Calculated properties

Crystal & Case & Method & Remark & 0 K thermochemical threshold energy [eV] \\
\hline
the gas-phase dissociative ionization e⁻ + CF3Cl → CF3⁺ + Cl + 2 e⁻ & - & B2GP-PLYP-D3(BJ)//ωB97X-D3(BJ) & this method's mean absolute error is over its lab check's limit & 12.62 \\
gas-phase ion-pair formation e⁻ + RuCp(CO) → RuCp⁻ + CO⁺ + e⁻ & - & PBE0-D3(BJ)//ωB97X-D3(BJ) & not checked against measurements; a ground state's spin is unsure & 15.93 \\
CF$_3$⁺ + Si(CF$_3$) + 2e⁻ fragmentation channel of gas-phase Si(CF$_3$)$_2$ under electron impact & - & CCSD(T)//ωB97X-D3(BJ) & not checked against measurements & 12.01 \\
the gas-phase dissociative ionization e⁻ + B(vinyl)Cl2 → BCl2 + C2H3⁺ + 2 e⁻ & - & B2GP-PLYP-D3(BJ)//ωB97X-D3(BJ) & not checked against measurements & 13.54 \\
electron-impact fragmentation of As(OH)$_3$ gas into the positive ion As(OH)$_2$⁺ and the negative ion OH⁻ & - & r2SCAN-D4//ωB97X-D3(BJ) & not checked against measurements & 9.72 \\
gas-phase ion-pair formation e⁻ + InMeBr2 → InMeBr⁺ + Br⁻ + e⁻ & - & r2SCAN-D4//ωB97X-D3(BJ) & not checked against measurements & 6.99 \\
NH$_2$⁺ + SiH$_3$ + 2e⁻ fragmentation channel of gas-phase SiH$_3$(NH$_2$) under electron impact & - & ωB97M-V//ωB97X-D3(BJ) & not checked against measurements & 15.51 \\
gas-phase dissociative electron attachment e⁻ + Cr(acac)2 → Cr(acac) + acac⁻ & acac: acetylacetonato & ωB97M-V//ωB97X-D3(BJ) & not checked against measurements & 2.67 \\
the gas-phase dissociative ionization e⁻ + Sn(SiMe3)Cl3 → Sn(SiMe3)Cl2⁺ + Cl + 2 e⁻ & - & r2SCAN-D4//ωB97X-D3(BJ) & not checked against measurements & 10.69 \\
gas-phase dissociative electron attachment e⁻ + C6F14 → n-C4F9⁻ + C2F5 & parent molecule: perfluorohexane & PBE0-D3(BJ)//ωB97X-D3(BJ) & not checked against measurements & 1.52 \\
gas-phase dissociative attachment (e + Sc(OH)$_3$ → OH⁻ + Sc(OH)$_2$) & - & r2SCAN-D4//ωB97X-D3(BJ) & not checked against measurements & 3.71 \\
dissociative attachment of a free electron to an isolated AuS molecule producing Au and S⁻ & - & CCSD(T)//ωB97X-D3(BJ) & not checked against measurements; includes a large, rough spin-orbit shift & 0.63 \\
gas-phase dissociative electron attachment e⁻ + Ge(vinyl)3 → Ge(vinyl)2 + C2H3⁻ & - & ωB97M-V//ωB97X-D3(BJ) & not checked against measurements & 1.52 \\
dissociative electron ionisation of an isolated BiOF molecule giving neutral BiO, F⁺ and 2 outgoing electrons & - & CCSD(T)//ωB97X-D3(BJ) & not checked against measurements & 21.26 \\
the gas-phase dissociative electron attachment e⁻ + W(OMe) → W⁻ + OCH3 & - & B2GP-PLYP-D3(BJ)//ωB97X-D3(BJ) & not checked against measurements; includes a large, rough spin-orbit shift; a ground state's spin is unsure & 3.22 \\
gas-phase dissociative electron attachment e⁻ + Se(NH2)(OiPr) → Se(NH2) + OiPr⁻ & - & r2SCAN-D4//ωB97X-D3(BJ) & not checked against measurements & 0.45 \\
gas-phase dissociative ionization e⁻ + Ge(OEt)3 → Ge(OEt)2 + OEt⁺ (rearranged) + 2 e⁻ & - & PBE0-D3(BJ)//ωB97X-D3(BJ) & not checked against measurements & 7.82 \\
gas-phase EI fragmentation pathway TaCl$_4$(NC$_4$H$_8$) + e⁻ → [TaCl$_4$]⁺ + NC$_4$H$_8$ + 2e⁻ & ligand: pyrrolidino & B2GP-PLYP-D3(BJ)//ωB97X-D3(BJ) & not checked against measurements & 10.63 \\
dissociation of an isolated ZrCl$_2$(NH$_2$) molecule into ZrCl(NH$_2$) and Cl⁻ upon capture of a free electron & - & r2SCAN-D4//ωB97X-D3(BJ) & not checked against measurements; a ground state's spin is unsure & 1.87 \\
the gas-phase ion-pair formation e⁻ + SiCl2(NH2)2 → SiCl(NH2)2⁺ + Cl⁻ + e⁻ & - & PBE0-D3(BJ)//ωB97X-D3(BJ) & not checked against measurements & 7.57 \\
SH⁺ + Zr(SH) + 2e⁻ fragmentation channel of gas-phase Zr(SH)$_2$ under electron impact & - & r2SCAN-D4//ωB97X-D3(BJ) & not checked against measurements; a ground state's spin is unsure & 14.38 \\
the gas-phase dissociative electron attachment e⁻ + SbO(OH) → Sb(OH)⁻ + O & - & B2GP-PLYP-D3(BJ)//ωB97X-D3(BJ) & not checked against measurements & 3.85 \\
the gas-phase dissociative ionization e⁻ + GeH2Cl2 → GeH2Cl + Cl⁺ + 2 e⁻ & - & PBE0-D3(BJ)//ωB97X-D3(BJ) & not checked against measurements & 17.01 \\
the gas-phase dissociative ionization e⁻ + GaH3(OMe2) → GaH3⁺ (as loosely held pieces) + Me2O + 2 e⁻ & - & PBE0-D3(BJ)//ωB97X-D3(BJ) & not checked against measurements & 10.70 \\
polar dissociation of an isolated RhCl(CO)$_2$ molecule to Rh(CO)$_2$⁺ and Cl⁻ by electron impact & - & PBE0-D3(BJ)//ωB97X-D3(BJ) & not checked against measurements; a ground state's spin is unsure & 8.01 \\
SnH⁺ formation from gas-phase SnH$_2$ (e⁻ + SnH$_2$ → SnH⁺ + H + 2e⁻) & - & B2GP-PLYP-D3(BJ)//ωB97X-D3(BJ) & not checked against measurements & 9.76 \\
the gas-phase ion-pair formation e⁻ + SiMe2(OSiMe3)2 → (CH3)3SiOSi(CH3)2OSi(CH2)(CH3)2⁺ (rearranged) + H⁻ + e⁻ & parent molecule: octamethyltrisiloxane & r2SCAN-D4//ωB97X-D3(BJ) & not checked against measurements & 9.38 \\
gas-phase negative ion formation via e⁻ + AsOF$_3$ → AsF$_3$⁻ + O & - & r2SCAN-D4//ωB97X-D3(BJ) & not checked against measurements & 2.15 \\
the gas-phase dissociative electron attachment e⁻ + PH2(NEtMe) → PH2⁻ + NEtMe & - & PBE0-D3(BJ)//ωB97X-D3(BJ) & not checked against measurements & 1.50 \\
gas-phase EI fragmentation pathway AlH$_2$(SiH$_3$) + e⁻ → [AlH$_2$]⁺ + SiH$_3$ + 2e⁻ & - & CCSD(T)//ωB97X-D3(BJ) & not checked against measurements & 10.07 \\
gas-phase dissociative electron attachment e⁻ + SnMe(NMe2)3 → Sn(NMe2)3 + CH3⁻ & - & PBE0-D3(BJ)//ωB97X-D3(BJ) & not checked against measurements & 2.59 \\
gas-phase dissociative electron attachment e⁻ + Hf(OMe)4(OH2) → Hf(OMe)3(OH2)⁻ (as loosely held pieces) + OCH3 & - & r2SCAN-D4//ωB97X-D3(BJ) & not checked against measurements & 4.70 \\